r2SCAN+rVV10 run on Br3 In2 Tl1 in P2₁/m finished: thallium electric field gradient (Vzz) = 3.59 ×10²¹ V/m², (Vxx − Vyy)/Vzz at the Tl site = 0.22
DFT (r2SCAN) run on Zr3IrC in Cmcm finished: carbon electric field gradient (Vzz) = 0.24 ×10²¹ V/m², (Vxx − Vyy)/Vzz at the C site = 0.90
r2SCAN+rVV10 run on BiIrI6 in C2 finished: bismuth electric field gradient (Vzz) = 10.3 ×10²¹ V/m², (Vxx − Vyy)/Vzz at the Bi site = 0.09, absolute value of the nuclear quadrupole coupling constant of bismuth = 105 MHz, max. NQR freq. (Bi) = 17.5 MHz
DFT (r2SCAN) run on Ca1 Ge6 Mn6 in Immm finished: calcium electric field gradient (Vzz) = -0.55 ×10²¹ V/m², (Vxx − Vyy)/Vzz at the Ca site = 0.10, absolute value of the nuclear quadrupole coupling constant of calcium = 0.541 MHz, max. NQR freq. (Ca) = 0.116 MHz
r2SCAN+rVV10 run on (H3O)I·2H2O in Cc finished: iodine electric field gradient (Vzz) = -6.74 ×10²¹ V/m², (Vxx − Vyy)/Vzz at the I site = 0.50, absolute value of the nuclear quadrupole coupling constant of iodine = 112 MHz, max. NQR freq. (I) = 32.2 MHz
DFT (r2SCAN) run on AcScGeO5 in C2/c finished: germanium electric field gradient (Vzz) = 2.80 ×10²¹ V/m², (Vxx − Vyy)/Vzz at the Ge site = 0.02, absolute value of the nuclear quadrupole coupling constant of germanium = 13.3 MHz, max. NQR freq. (Ge) = 2.21 MHz
DFT (r2SCAN) run on In1 Pd14 Sc1 in P4/mmm finished: scandium electric field gradient (Vzz) = -0.75 ×10²¹ V/m², (Vxx − Vyy)/Vzz at the Sc site = 0.00, absolute value of the nuclear quadrupole coupling constant of scandium = 3.97 MHz, max. NQR freq. (Sc) = 0.851 MHz, indium electric field gradient (Vzz) = -0.40 ×10²¹ V/m², (Vxx − Vyy)/Vzz at the In site = 0.00
DFT (r2SCAN) run on Ga3 Mg1 Sr4 in Pmm2 finished: magnesium electric field gradient (Vzz) = 1.57 ×10²¹ V/m², (Vxx − Vyy)/Vzz at the Mg site = 0.06, absolute value of the nuclear quadrupole coupling constant of magnesium = 7.57 MHz, max. NQR freq. (Mg) = 2.27 MHz
r2SCAN+rVV10 run on Li1 O1 Tl1 in Pmmn finished: lithium electric field gradient (Vzz) = -0.191 ×10²¹ V/m², (Vxx − Vyy)/Vzz at the Li site = 0.21, absolute value of the nuclear quadrupole coupling constant of lithium = 0.185 MHz, max. NQR freq. (Li) = 0.093 MHz, thallium electric field gradient (Vzz) = 42.0 ×10²¹ V/m², (Vxx − Vyy)/Vzz at the Tl site = 0.51
DFT (r2SCAN) run on La2 Rh4 Sb3 Te1 in P4̄m2 finished: lanthanum electric field gradient (Vzz) = -2.13 ×10²¹ V/m², (Vxx − Vyy)/Vzz at the La site = 0.35, absolute value of the nuclear quadrupole coupling constant of lanthanum = 10.6 MHz, max. NQR freq. (La) = 2.25 MHz, tellurium electric field gradient (Vzz) = -12.8 ×10²¹ V/m², (Vxx − Vyy)/Vzz at the Te site = 0.00
DFT (r2SCAN) run on Ru3 Ti2 V1 in P4/mmm finished: titanium electric field gradient (Vzz) = 0.02 ×10²¹ V/m², vanadium electric field gradient (Vzz) = -2.10 ×10²¹ V/m², (Vxx − Vyy)/Vzz at the V site = 0.40, absolute value of the nuclear quadrupole coupling constant of vanadium = 2.63 MHz, max. NQR freq. (V) = 0.555 MHz
r2SCAN+U run on Tl2MnF4 in I4/mmm finished: thallium electric field gradient (Vzz) = -3.30 ×10²¹ V/m², (Vxx − Vyy)/Vzz at the Tl site = 0.00, manganese electric field gradient (Vzz) = -0.94 ×10²¹ V/m², (Vxx − Vyy)/Vzz at the Mn site = 0.00, absolute value of the nuclear quadrupole coupling constant of manganese = 7.52 MHz, max. NQR freq. (Mn) = 2.26 MHz
DFT (r2SCAN) run on La2 Pt3 Rh1 Zn4 in P4̄m2 finished: lanthanum electric field gradient (Vzz) = 0.57 ×10²¹ V/m², (Vxx − Vyy)/Vzz at the La site = 0.96, absolute value of the nuclear quadrupole coupling constant of lanthanum = 2.83 MHz, max. NQR freq. (La) = 0.546 MHz, rhodium electric field gradient (Vzz) = 9.35 ×10²¹ V/m², (Vxx − Vyy)/Vzz at the Rh site = 0.00
DFT (r2SCAN) run on Ca2 In1 Rh2 in C2/c finished: indium electric field gradient (Vzz) = -13.2 ×10²¹ V/m², (Vxx − Vyy)/Vzz at the In site = 0.65, absolute value of the nuclear quadrupole coupling constant of indium = 246 MHz, max. NQR freq. (In) = 39.6 MHz
DFT (r2SCAN) run on KHg(OCN)3 in Pnma finished: potassium electric field gradient (Vzz) = 0.51 ×10²¹ V/m², (Vxx − Vyy)/Vzz at the K site = 0.73, absolute value of the nuclear quadrupole coupling constant of potassium = 0.747 MHz, max. NQR freq. (K) = 0.405 MHz
DFT (r2SCAN) run on Sr9Sn3N2 in P-3m1 finished: nitrogen electric field gradient (Vzz) = 0.16 ×10²¹ V/m², (Vxx − Vyy)/Vzz at the N site = 0.00, absolute value of the nuclear quadrupole coupling constant of nitrogen = 0.080 MHz, max. NQR freq. (N) = 0.060 MHz
r2SCAN+rVV10 run on In1 Na2 Sb1 Se4 in P2/m finished: indium electric field gradient (Vzz) = -0.71 ×10²¹ V/m², (Vxx − Vyy)/Vzz at the In site = 0.40, absolute value of the nuclear quadrupole coupling constant of indium = 13.2 MHz, max. NQR freq. (In) = 2.17 MHz, antimony electric field gradient (Vzz) = 1.17 ×10²¹ V/m², (Vxx − Vyy)/Vzz at the Sb site = 0.44
DFT (r2SCAN) run on Be8 Re3 Ta1 in P3m1 finished: tantalum electric field gradient (Vzz) = -7.13 ×10²¹ V/m², (Vxx − Vyy)/Vzz at the Ta site = 0.00, absolute value of the nuclear quadrupole coupling constant of tantalum = 547 MHz, max. NQR freq. (Ta) = 117 MHz
r2SCAN+U run on LaCrF6 in R-3m finished: lanthanum electric field gradient (Vzz) = 7.68 ×10²¹ V/m², (Vxx − Vyy)/Vzz at the La site = 0.01, absolute value of the nuclear quadrupole coupling constant of lanthanum = 38.3 MHz, max. NQR freq. (La) = 8.20 MHz, chromium electric field gradient (Vzz) = -1.02 ×10²¹ V/m², (Vxx − Vyy)/Vzz at the Cr site = 0.00
DFT (r2SCAN) run on Zr3NiSi2 in Pnma finished: nickel electric field gradient (Vzz) = 2.89 ×10²¹ V/m², (Vxx − Vyy)/Vzz at the Ni site = 0.07, absolute value of the nuclear quadrupole coupling constant of nickel = 11.3 MHz, max. NQR freq. (Ni) = 5.66 MHz
DFT (r2SCAN) run on Eu2 O8 S1 V1 in I4̄m2 finished: vanadium electric field gradient (Vzz) = -4.37 ×10²¹ V/m², (Vxx − Vyy)/Vzz at the V site = 0.01, absolute value of the nuclear quadrupole coupling constant of vanadium = 5.49 MHz, max. NQR freq. (V) = 1.18 MHz, sulfur electric field gradient (Vzz) = -0.04 ×10²¹ V/m²
DFT (r2SCAN) run on Ag5 Au4 Zn4 in I4/m finished: zinc electric field gradient (Vzz) = 1.73 ×10²¹ V/m², (Vxx − Vyy)/Vzz at the Zn site = 0.94, absolute value of the nuclear quadrupole coupling constant of zinc = 5.10 MHz, max. NQR freq. (Zn) = 1.36 MHz
r2SCAN+rVV10 run on hexagonal ZIS in P6₃mc finished: zinc electric field gradient (Vzz) = 8.50 ×10²¹ V/m², (Vxx − Vyy)/Vzz at the Zn site = 0.00, absolute value of the nuclear quadrupole coupling constant of zinc = 25.1 MHz, max. NQR freq. (Zn) = 7.53 MHz
r2SCAN+rVV10 run on Ba2 Cd1 Ce1 Se5 in Cmc2₁ finished: cadmium electric field gradient (Vzz) = 14.0 ×10²¹ V/m², (Vxx − Vyy)/Vzz at the Cd site = 0.46
DFT (r2SCAN) run on Cd1 O12 Tl4 U3 in Im3̄m finished: thallium electric field gradient (Vzz) = 2.50 ×10²¹ V/m², (Vxx − Vyy)/Vzz at the Tl site = 0.00, cadmium electric field gradient (Vzz) = 0.00 ×10²¹ V/m², uranium electric field gradient (Vzz) = 28.2 ×10²¹ V/m², (Vxx − Vyy)/Vzz at the U site = 0.00
DFT (r2SCAN) run on Fe6 Ge4 Li1 in R3̄m finished: lithium electric field gradient (Vzz) = -0.02 ×10²¹ V/m², iron electric field gradient (Vzz) = -6.05 ×10²¹ V/m², (Vxx − Vyy)/Vzz at the Fe site = 0.23
r2SCAN+rVV10 run on Gd1 I6 Li1 Na2 in C2 finished: lithium electric field gradient (Vzz) = -0.012 ×10²¹ V/m², (Vxx − Vyy)/Vzz at the Li site = 0.54, absolute value of the nuclear quadrupole coupling constant of lithium = 0.011 MHz, max. NQR freq. (Li) = 0.006 MHz, gadolinium electric field gradient (Vzz) = -1.35 ×10²¹ V/m², (Vxx − Vyy)/Vzz at the Gd site = 0.21
DFT (r2SCAN) run on Ca2 H6 Mn1 in Fm3̄m finished: calcium electric field gradient (Vzz) = 0.83 ×10²¹ V/m², (Vxx − Vyy)/Vzz at the Ca site = 0.00, absolute value of the nuclear quadrupole coupling constant of calcium = 0.814 MHz, max. NQR freq. (Ca) = 0.175 MHz, manganese electric field gradient (Vzz) = -11.5 ×10²¹ V/m², (Vxx − Vyy)/Vzz at the Mn site = 0.00
DFT (r2SCAN) run on N1 Pd1 Ti3 in Pm3̄m finished: titanium electric field gradient (Vzz) = -8.02 ×10²¹ V/m², (Vxx − Vyy)/Vzz at the Ti site = 0.00, absolute value of the nuclear quadrupole coupling constant of titanium = 47.9 MHz, max. NQR freq. (Ti) = 10.3 MHz, palladium electric field gradient (Vzz) = 0.00 ×10²¹ V/m², nitrogen electric field gradient (Vzz) = 0.00 ×10²¹ V/m²
DFT (r2SCAN) run on Au2 Mg1 Mn1 in P4/mmm finished: magnesium electric field gradient (Vzz) = 0.25 ×10²¹ V/m², (Vxx − Vyy)/Vzz at the Mg site = 0.00, absolute value of the nuclear quadrupole coupling constant of magnesium = 1.19 MHz, max. NQR freq. (Mg) = 0.356 MHz, manganese electric field gradient (Vzz) = -0.69 ×10²¹ V/m², (Vxx − Vyy)/Vzz at the Mn site = 0.00
DFT (r2SCAN) run on Ag1 C2 Rb1 in P4/mmm finished: rubidium electric field gradient (Vzz) = 9.48 ×10²¹ V/m², (Vxx − Vyy)/Vzz at the Rb site = 0.00, absolute value of the nuclear quadrupole coupling constant of rubidium = 30.6 MHz, max. NQR freq. (Rb) = 15.3 MHz, silver electric field gradient (Vzz) = -39.0 ×10²¹ V/m², (Vxx − Vyy)/Vzz at the Ag site = 0.00
DFT (r2SCAN) run on CeSi in Pnma finished: silicon electric field gradient (Vzz) = -3.16 ×10²¹ V/m², (Vxx − Vyy)/Vzz at the Si site = 0.75